DFT results

Q: What does GGA-PBEsol give for KCo2As2 (potassium cobalt arsenide) (I4/mmm)?
A: The phonon-limited resistivity at 300 K is 23.6 μΩ cm.

Task: estimate the r²SCAN result for KIr2B2 (potassium iridium boride) (I4/mmm).
Answer: phonon-limited resistivity at 300 K 26.6 μΩ cm

Task: estimate the r²SCAN result for LiIn2 (P-3m1).
Answer: phonon-limited resistivity at 300 K 15.7 μΩ cm

Q: What does r²SCAN give for LiLu2Al intermetallic (Fm-3m)?
A: The phonon-limited resistivity at 300 K is 39.0 μΩ cm.

Q: What does r²SCAN give for Yb2SnGe2 (ytterbium tin germanide) (P4/mbm)?
A: The phonon-limited resistivity at 300 K is 41.1 μΩ cm.

Q: What does GGA-PBEsol give for BaPtSb (barium platinum antimonide) (P-6m2)?
A: The phonon-limited resistivity at 300 K is 54.6 μΩ cm.

Q: What does GGA-PBEsol give for Nb3Bi intermetallic (Pm-3n)?
A: The phonon-limited resistivity at 300 K is 82.1 μΩ cm.

Task: estimate the GGA-PBEsol result for B4 P3 Ti1 V4 (P-6m2).
Answer: phonon-limited resistivity at 300 K 19.1 μΩ cm